First-principles data

crystal & space group & method & remark & energy of mixing from PbSe and GeSe in the P63/mmc structure [meV/atom] \\
\hline
PbGe$_{2}$Se$_{3}$ & Cmcm, #63 & HSE & doubtful: the cell and its end members may not have kept one structure & 19.93 \\